calcium dicarbide-III by DFT-LDA (remark: doubtful: it includes the strain energy of another functional's geometry) → enthalpy of formation 0.11 eV atom⁻¹; vs experiment: CaC2 (I4/mmm): formation enthalpy -62.7 kJ/mol (298 K)
tetragonal scandium orthotantalate (space group No. 115) by DFT (PBE) (remark: doubtful) → electron effective mass m* 0.66 m_e